Computed values

Within DD-PBE0 on HSE06 geometries, a vacancy–N defect pair (v_{Ga}–N_{As}) in zinc-blende gallium(III) arsenide (F-43m) (charge -1, spin 1, about Cs symmetry, nucleus: As with 4 Ga at 2.45 to 2.47 Å, 4.06 Å from the atom with the most spin, mean of 2 alike) is found to have a ⁷⁵As nuclear quadrupole coupling constant of 8.94 MHz and a spin-up minus spin-down electron count in the atom's Voronoi cell of 0.041 electrons. As on Si's site next to B on Si's site in alpha-quartz SiO2 (P3221) (charge -1, spin 1/2, about C1 symmetry, nucleus: As with 4 O at 1.75 to 1.89 Å, part of the defect and with the most spin) was studied in HSE06 hybrid DFT (remark: this charge is never the stable one), where its ⁷⁵As nuclear quadrupole coupling constant equals 82.6 MHz, its EFG asymmetry parameter η equals 0.68, its spin-up minus spin-down electron count in the atom's Voronoi cell equals 0.369 electrons, its site-projected net spin of s character (PAW sphere) equals 0.150 electrons, its Np↑ − Np↓ in the atom's PAW sphere equals 0.080 electrons and its d-projected spin magnetization within the atom's PAW sphere equals 0.019 electrons.